According to PBEsol on HSE06 geometries, a N substitutional on O in baddeleyite (zirconia) (charge 0, spin 1/2, on the O site with 3 Zr at a mean 2.09 Å, about C1 symmetry, nucleus: Zr with 6 O at 2.07 to 2.28 Å and 1 N at 2.12 Å, 2.12 Å from the atom with the most spin) (remark: this charge is never the stable one) has a C_Q(⁹¹Zr) of -21.8 MHz and a spin density integrated over the atom's Voronoi cell of 0.006 electrons.